{"formula": "cubic VRuIrGa", "sg": "F4̄3m, No. 216", "case": "at 1.5 GPa", "xc": "HSE", "cell volume per atom [Å3/atom]": 13}
{"formula": "Sr2ZnTe2F2", "sg": "P-4m2", "xc": "HSE", "cell volume per atom [Å3/atom]": 24}
{"formula": "CuV2O6", "sg": "P-1", "xc": "GGA-PBEsol", "cell volume per atom [Å3/atom]": 13}
{"formula": "hexagonal ordered NaBeSb₀.₅As₀.₅", "sg": "P6̄m2, No. 187", "case": "(1,1) superlattice", "xc": "r2SCAN+D3(BJ)", "cell volume per atom [Å3/atom]": 20}
{"formula": "tetragonal Ir₅Ni", "sg": "P4/mmm, No. 123", "case": "(110) biaxial strain, ε = -1%", "xc": "r²SCAN", "cell volume per atom [Å3/atom]": 13}
{"formula": "hexagonal Ni₂Co₃Pd", "sg": "P6̄m2, No. 187", "xc": "r2SCAN+rVV10", "cell volume per atom [Å3/atom]": 11}
{"formula": "Na5BrI4", "sg": "I4/mmm", "xc": "PET-MAD-S 1.6 (machine-learned potential)", "cell volume per atom [Å3/atom]": 32}
{"formula": "trigonal MoBr₆", "sg": "P3̄1m, No. 162", "case": "at 4.5 GPa", "xc": "HSE06+D3(BJ)", "cell volume per atom [Å3/atom]": 24}
{"formula": "SrLaAgSe3", "sg": "Cmcm", "xc": "r²SCAN", "cell volume per atom [Å3/atom]": 28}
{"formula": "monoclinic AgAlSSe", "sg": "Pm, No. 6", "xc": "rVV10", "cell volume per atom [Å3/atom]": 23}
{"formula": "tetragonal BaGaAlSe₄", "sg": "P4/nbm, No. 125", "case": "(001) biaxial strain, ε = -0.75%", "xc": "r²SCAN", "cell volume per atom [Å3/atom]": 29}
{"formula": "monoclinic YP₅", "sg": "P2₁/m, No. 11", "xc": "MACE-MPA-0 (machine-learned potential)", "cell volume per atom [Å3/atom]": 21}
{"formula": "Li6Au2IBr3", "sg": "C2", "xc": "r²SCAN", "cell volume per atom [Å3/atom]": 21}
{"formula": "cubic K₂HfWO₆", "sg": "Fm3̄m, No. 225", "xc": "TPSSh", "cell volume per atom [Å3/atom]": 13}
{"formula": "monoclinic Sn₃Ge₃S₂Se₂Te₂", "sg": "Cm, No. 8", "xc": "GGA-PBEsol", "cell volume per atom [Å3/atom]": 25}
{"formula": "triclinic Pb₂HgS₂Se", "sg": "P1, No. 1", "xc": "r²SCAN", "cell volume per atom [Å3/atom]": 27}